Simulation summary

Q: What does DFT (r2SCAN) give for CsSe3Cl [P2]?
A: The density is 3.71 g/cm³, the energy above competing phases is 41 meV/atom and the cohesive energy is 2.77 eV/atom.

Task: estimate the DFT (r2SCAN) result for Sr2TaMoO6 [Fm-3m].
Answer: energy of formation -2.96 eV/atom

Task: estimate the r2SCAN+U result for Ni4PdO5 [I4/m].
Answer: largest atomic moment 1.65 μB and magnetisation 0.00 T

Q: What does r2SCAN+U give for Ni2GaOF5 [Pmn21]?
A: The largest altermagnetic splitting is 0.01 eV, the mean altermagnetic splitting is 0.000 eV and the lead of the best altermagnetic order over the best other is 0.0 meV per magnetic atom.

Q: What does DFT (r2SCAN) give for NaAuTe [P63/mmc]?
A: The density is 7.22 g/cm³, the energy above competing phases is 13 meV/atom, the cohesive energy is 2.87 eV/atom and the states at Fermi level is 0.026 per eV per atom.

Task: estimate the DFT (r2SCAN) result for CaMg2Pt [Cmcm].
Answer: shear modulus 24 GPa and Young's modulus 61 GPa

Q: What does r2SCAN with spin-orbit coupling, by independent particles and with the shift to HSE06's gap give for KCuTe [P63/mmc] (gap: HSE06, wavelength: 589, thickness: 500) (remark: rough)?
A: The absorption coefficient at 589 nm with spin-orbit coupling is 6.10 per μm.

Task: estimate the DFT (r2SCAN) result for InSb [C2/m].
Answer: net moment 0.00 μB/atom

Q: What does hybrid DFT (HSE06) give for Ac2ThO4Br2 [P-3m1]?
A: The theoretical band gap is 5.37 eV.

Task: estimate the r2SCAN+rVV10 result for 2H-TaS2.
Answer: largest atomic moment 0.32 μB, magnetisation 0.00 T and lead of parallel spins over the best other order -30 meV per magnetic atom

Q: What does r2SCAN+U give for Mg2MnO3 [P-3m1]?
A: The energy of formation is -2.67 eV/atom.

Task: estimate the DFT-PBE result for OsIr3Be4 [Cmmm].
Answer: volume 11.0 Å³/atom

Q: What does DFT (r2SCAN) give for Be2SiON2 [Pmc21]?
A: The energy of formation is -1.90 eV/atom.

Task: estimate the DFT (r2SCAN) result for Ra3Bi2O6 [Cmcm].
Answer: net moment 0.00 μB/atom

Q: What does hybrid DFT (HSE06) give for FeOCl-type TiOCl?
A: The net moment is 0.00 μB/atom.

Q: What does DFT (r2SCAN) give for Sc2Tc3Si [P63/mmc]?
A: The energy of formation is -0.52 eV/atom.